Calculated properties

HSE06 ΔSCF on r2SCAN geometries run on α-quartz silica (P3221, trigonal), Li_i defect, charge +1, atom: Si with 4 O at 1.59 to 1.64 Å and 1 Li at 2.55 Å, 2.6 Å from the defect (remark: such values missed their lab check; the frozen core may make Si's shifts 10 to 20% too large) finished: binding-energy shift of the Si 2p photoemission peak from its position in the defect-free material = 1.22 eV
DFT-r2SCAN run on O-vacancy defect near the interface of an amorphous Al2O3 film on amorphous InGaZn4O7, 2.2 Å into the a-InGaZn4O7 from interface 1 (remark: one site in one model; a metastable level in HSE06; the glass itself may hold the carrier; the same calculation in HSE06 missed its lab check) finished: (+1/0) charge transition level above the a-InGaZn4O7 VBM = 0.71 eV
r2SCAN + T-matrix and Boltzmann transport run on BN (F-43m), Si on B's site, charge +1, no free-carrier scattering, 1e20 defects/cm³ (remark: this method missed its lab check on dopants that give free carriers) finished: κ_L (300 K, defect mass perturbation only) = 520 W/(m K)
r2SCAN+rVV10 run on Mo(110), with half a layer of O in threefold hollows (2×1), surface O atom (bonded to 3 Mo, and to Ti of the adsorbate; 0.2 Å above the adsorbate-free surface's top heavy atom; one of 2 alike) beside the adsorbed product of the step TiCl4 → TiCl3* + Cl*, coverage 0.89 per nm² (remark: the product may have lower forms) finished: shortest O–Mo bond length = 2.07 Å, longest O–Mo bond length = 2.39 Å, substrate–adsorbate bond distance d(O–Ti) = 1.87 Å
a collision-limit estimate on ωB97M-V//PBE0-D3(BJ) run on the gas-phase reaction TiCl2(OH)2 → TiCl(OH)2 + Cl (remark: not checked against measurements) finished: upper-bound log10 k(p→∞) at 200 °C, with k in s⁻¹ = -24.5, upper-bound log10 k(p→∞) at 300 °C, with k in s⁻¹ = -17.2, upper-bound log10 k(p→∞) at 400 °C, with k in s⁻¹ = -12.2
DFT-r2SCAN run on amorphous In-Ga-Zn-O (In:Ga:Zn = 4:1:1), In atom (bonded to 5 O; 3.50 Å from the defect) at an O vacancy holding one H (charge -1; as H on metal; the missing O was bonded to 2 In, 1 Ga and 1 Zn; nearest metals Zn at 1.8 Å, In at 1.8 Å, Zn at 2.5 Å, In at 2.7 Å and In at 3.5 Å) (remark: not checked against measurements; a learned potential made the glass; it may ionize in a larger cell; metals trap two of the electrons, and in HSE06 such forms are almost never as stable as charge +1; without the cell's charged background, about 0.2 eV higher per unit of positive charge; with the core hole its sign may differ) finished: In 1s binding energy shift without final-state effects, relative to the In average in the defect-free film = 0.11 eV, initial-state ΔBE(In 1s) vs. the same atom without the defect = 0.14 eV
DD-r2SCAN run on 4H-silicon carbide, W_i defect, total spin moment of 1 μB in the +1 charge state and 0 μB in the 0 charge state finished: ΔQ (+1/0) = 1.40 amu^½ Å, ΔR_max between charge states +1 and 0 = 0.10 Å
ωB97M-V/SMD//B3LYP-D4 run on second intermediate in the aqueous cleavage of the Si-Si bond of SiH(SiH3)(OH)-SiH3 (a cluster model of silicon) by OH⁻, 3 further explicit waters, etchant at 1 mol/L, associative path; at this point: with the bond broken and a new group on the center finished: q_IAO(central Si) = 1.22 e, intrinsic atomic orbital (IAO) charge of the departing silicon = -0.24 e
DD-r2SCAN run on rock-salt magnesium oxide, Li_Mg-V_O pair, lowest formation energy configuration for each q (remark: not checked against measurements) finished: lowest of the three principal elastic dipole components, charge -1, Fermi level pinned to the VBM (positive = lattice dilation) = 2.5 eV, intermediate principal value of the force dipole tensor (elastic dipole, positive for dilation of the crystal) in the -1 charge state, E_F at the valence band top = 2.7 eV, highest principal component of the elastic dipole tensor, P_max (charge state -1, Fermi level at the valence band maximum, positive for expansion of the host) = 2.7 eV
r2SCAN-D4/SMD//B3LYP-D4 run on aqueous cleavage of the Hf-O bond of Hf(OH)3-OTi(OH)3 (a cluster model of doped or mixed HfO2) by F⁻, explicit solvation by 3 further H2O, 1 mol dm⁻³ etchant, mechanism in which the metal first coordinates the new ligand (remark: this method missed its lab check; includes the metal's uptake of water; the metal may hold too few waters; forms with a further bridge, which can be much lower, were left out) finished: ΔG(separated reactants → reactant complex) at 25 °C = -59.8 kJ mol⁻¹, relative Gibbs energy of TS1 (Hf-F formation, 25 °C, separated reactants taken as zero) = -15.8 kJ mol⁻¹, Gibbs free energy at 25 °C of intermediate Int1 (after the metal binds a new ligand other than water, before bond cleavage) referenced to the infinitely separated reactants = -77.1 kJ mol⁻¹, Gibbs free energy change from the isolated reactants to the second transition state (hydrogen transfer) at 25 °C = -35.4 kJ mol⁻¹, free energy of intermediate 2, with the bond unbroken and a new non-aqua ligand on the metal centre, relative to the isolated reactants at 25 °C = -56.2 kJ mol⁻¹, ΔG(TS3, Hf–O cleavage) vs. separated reactants at 25 °C = -21.6 kJ mol⁻¹
RPBE run on S at the asymmetric 104° grain boundary (2 -3 5)/(-1 0 -1) in MnP-type NiSi, lowest arrangement found, 3.16 solute atoms per nm² (remark: not checked against measurements; the solute changed the boundary's structure; a lower structure may exist) finished: mean segregation energy E_seg per solute atom referenced to the lowest-energy site in bulk NiSi (negative = favorable) = -2.92 eV
HSE06 on r2SCAN+rVV10 geometries run on an α-In2Se3-type monolayer of Ga2Se3, at +4% biaxial strain, uniform polarization reversal at fixed lattice (remark: not checked against measurements; not at this method's own saddle) finished: switching barrier = 4.09 meV per 5-atom cell
DFT-HSE06 run on In3AlAs4 (P-43m), Sn on As's site, an ordered alloy (remark: spin-orbit coupling matters here, and is left out; not checked against measurements) finished: charge-state transition level (0/1-) referenced to the VBM = 0.51 eV, charge-state transition level (0/1-) under the CBM = 0.53 eV
RPBE-D3//r2SCAN+rVV10 run on benzene adsorbed on hydroxylated α-Al2O3(0001), with 15.3 bridging OH per nm², non-dissociative adsorption, θ = 0.73 nm⁻² (remark: not checked against measurements) finished: ΔE_ads (negative means binding) = -0.53 eV
r2SCAN+rVV10 run on β-Si3N4(0001) with 6.0 NH2 and 6.0 NH per nm², after replacing 4.0 NH2 per nm² by F, 1.50 nm² cell finished: shift of the vacuum level from the unmodified surface, relative to the potential deep in the slab = 1.23 eV
LC-ωPBE-D3(BJ)/SMD//B3LYP-D4 run on cleavage of the Ge-H bond in Ge(GeH3)2(OH)-H (Ge cluster model) by aqueous OH⁻, 3 extra explicit H2O, [etchant] = 1 M, associative pathway (remark: this method missed its lab check) finished: ΔG(separated reactants → reactant complex) at 25 °C = 16.4 kJ mol⁻¹, ΔG‡(TS1) vs. separated reactants (Ge–O formation + H transfer, 25 °C) = 41.5 kJ mol⁻¹, ΔG for forming the first intermediate, an adduct, from the separate reactants at 25 °C = 33.0 kJ mol⁻¹, Gibbs free energy of the second intermediate (bond cleaved, new group on the central atom) relative to the separated reactants at 25 °C = 97.4 kJ mol⁻¹, Gibbs free energy of TS3 (H transfer) relative to the separated reactants at 25 °C = 98.2 kJ mol⁻¹, ΔG of the product complex vs. separated reactants (25 °C) = -5.3 kJ mol⁻¹
PBEsol on rescaled r2SCAN geometries run on Cu (Fm-3m), free-standing 1.77 nm thick (110) film, 14 atomic layers (remark: this method missed its lab check on elements' work functions) finished: work function Φ = 4.54 eV
DFT-HSE06 run on zinc-blende SiGe (F-43m, cubic), B_i defect, ordered alloy, q = 0, S = 1/2, near-Cs symmetry (remark: this charge is never the stable one) finished: total spin population on the B atoms = 0.01 electrons, total spin population on the Ge atoms = 0.69 electrons, total spin population on the Si atoms = 0.30 electrons
ωB97M-V//r2SCAN+rVV10 run on hydroxylated monoclinic HfO2(-111) surface with terminal and bridging OH densities of 2.3 and 2.3 nm⁻², respectively, reaction O-H* + SiH3(NSi2H6) → O-SiH3* + disilazane (first ligand exchange), in-plane supercell area 1.31 nm² (remark: not checked against measurements) finished: reaction energy ΔE, separated reactants → separated products, at the most favorable site found = -0.75 eV
DFT-PBEsol run on isolated Cu adatom on W(110) with 25% Pt in the top layer (remark: the same calculation in r2SCAN+rVV10 missed its lab check on metal adatoms; the added element's arrangement is assumed) finished: E_ad, free-atom reference (negative for exothermic adsorption) = -3.833 eV
ωB97X-D3(BJ) run on gaseous GeFI2, name: fluorodiiodogermyl radical finished: net Hirshfeld charge on the Ge atom = 0.33 e, net Hirshfeld charge on the F atom = -0.23 e, per-atom I Hirshfeld charge = -0.05 e, Hirshfeld atomic spin population of germanium = 0.52, Hirshfeld atomic spin population of fluorine = 0.06, Hirshfeld spin population ρ_spin of each I = 0.21
r2SCAN+rVV10 run on α-PbO2-type TiO2 with 4 Sn for Ti in 8 formula units, one quasi-random cell, stress-free, space group P1 (remark: not checked against measurements; the α-PbO2-type cell's phonons weren't tested) finished: average bond length at the Ti sites = 1.952 Å, effective coordination number of Ti = 5.6, average bond length at the Sn sites = 2.054 Å, effective coordination number of Sn = 5.9
LAK on r2SCAN geometries run on amorphous InGaZnO4, O atom (bonded to 1 Ga and 3 Zn; 2.92 Å from the defect) at an O vacancy holding one H (charge +1; as H on metal; the missing O was bonded to 3 In and 1 Zn; nearest metals Zn at 1.8 Å, In at 2.2 Å, In at 2.3 Å, In at 2.5 Å and Zn at 3.0 Å) (remark: such values missed their lab check; a learned potential made the glass; the sign means little, as η is near 1) finished: ¹⁷O quadrupolar coupling constant C_Q = -1.68 MHz
PBE0-D3(BJ)/SMD//B3LYP-D4 run on the aqueous cleavage of the Si-Si bond of Si(SiH3)F2-SiH3 (a cluster model of silicon) by H2F3⁻, 3 further explicit waters, etchant at 1 mol/L, associative path (remark: this method missed its lab check; no saddle was found, so a constrained structure stands in for it) finished: ΔG‡(TS1) vs. separated reactants (Si–F formation + H transfer, 25 °C) = 32.9 kJ mol⁻¹, ΔG(TS2, Si–Si cleavage) vs. separated reactants at 25 °C = 72.1 kJ mol⁻¹
HSE06//r2SCAN+rVV10 run on F-substituted monolayer MoS2 with 5.7 S atoms per nm² replaced, removal of one surface atom as MoF6(g), 1.40 nm² slab cell (remark: not checked against measurements; a rebuilt layer, which a real surface needn't reach; an upper bound) finished: ΔE_removal at the most favorable site found, with any ligands drawn from the surface = 13.34 eV
r2SCAN+rVV10 run on a parallel bilayer of HfSe2 with its upper layer shifted 5/12 of the cell's long diagonal from AbC CaB stacking, sites lettered from the bottom, anions in capitals, AbC AbC is at 1/3 (remark: not checked against measurements) finished: stacking energy relative to AbC AbC = 12.38 meV per unit cell, d_int (distance between the layers' facing atomic planes) = 3.195 Å
transition-state theory on r2SCAN+rVV10 run on bare TiN(100), tricarbonyl(trimethylenemethane)ruthenium adsorbed on a full inhibitor layer of 1-hexyne (bound by BuCCH → C6H9* + ½ H2; 5.6 per nm²), less one molecule per cell,, 1.78 nm² cell (remark: not checked against measurements; with estimated vibrations) finished: lg(k_des/s⁻¹), molecular desorption, T = 150 °C = 12.3
scalar-relativistic CCSD(T) run on pair of neutral Co and W atoms in vacuum, vs. E_cm, classical scattering on the repulsive part of V(r), lowest state found (remark: not checked against measurements) finished: momentum transfer cross-section σ_mt at a collision energy of 100 eV = 3.89 Å², momentum transfer cross-section σ_mt at a collision energy of 300 eV = 2.60 Å²
transition-state theory on rev-vdW-DF2//r2SCAN+rVV10 (no better than guessing on published processes) run on clean (0001) surface of ruthenium in comparison with amorphous SiO2 bearing 4.1 OH per square nanometer, initial uptake of (1-ethyl-1,4-cyclohexadiene)(ethylbenzene)ruthenium after the inhibitor acetic acid (100 Pa; a layer with a one-molecule gap in each cell wherever it stays), partial pressure of the precursor: 10 Pa (remark: this method missed its lab check on sticking probabilities; first steps on ideal surfaces, not a film's selectivity; one patch of a glass that a learned potential made; the limits are for a further step that takes 1 s or no time; the reference surface relaxed to a lower form; the slab has a lower form; this approach missed its lab check on selectivity; uptake on Ru(0001) is rough; uptake on SiO2 is rough) finished: lower limit of log10 r_uptake(Ru(0001)) − log10 r_uptake(SiO2) at 150 °C = -11.6, upper limit of log10 of the uptake rate on Ru(0001) over that on SiO2 at 150 °C = -5.4
r2SCAN on r2SCAN+rVV10 geometries run on bare (111)-oriented platinum surface, Ru atom (in C9H9O3Ru; bonded to 7 C, and to Pt of the surface) of the adsorbed product of the step Ru(dmbd)(CO)3 → C9H9O3Ru* + H* (Ru(dmbd)(CO)3 dissociates at a C-H bond of one of the diene's methyls; dmbd = 2,3-dimethylbutadiene), coverage = 0.94/nm2 (remark: the program warned about the relaxation's electronic state; the product may have lower forms) finished: Bader effective charge of ruthenium in the ground state = 0.70 e, final-state Bader charge of Ru, including the core-hole charge = 0.34 e, Bader electrons gained by the adsorbate upon core-hole creation (overestimates the charge transfer) = 0.95
HSE06 on r2SCAN geometries run on amorphous In-Ga-O with In:Ga = 3:1, In atom (bonded to 5 O; to 6 O without the defect; 3.61 Å from the defect) at interstitial H (charge -1; as H on metal; nearest metals In at 1.8 Å, In at 2.0 Å, Ga at 2.4 Å, In at 2.9 Å and In at 3.5 Å) (remark: such values missed their lab check, which had only other elements; a learned potential made the glass; usually not the lowest form at this charge; includes a lasting rearrangement of the glass) finished: nuclear quadrupole interaction constant C_Q(¹¹⁵In) = -243 MHz
scalar-relativistic PBE0 run on an isolated pair of neutral P and Zr atoms, lowest electronic state found, relative to the separate atoms (remark: not checked against measurements) finished: pair interaction energy at an interatomic distance of 0.5 Å = 1162.9 eV, pair interaction energy at an interatomic distance of 0.6 Å = 657.5 eV, pair interaction energy at an interatomic distance of 0.7 Å = 406.1 eV, pair interaction energy at an interatomic distance of 0.8 Å = 265.2 eV, pair interaction energy at an interatomic distance of 0.9 Å = 174.1 eV, pair interaction energy at an interatomic distance of 1 Å = 113.1 eV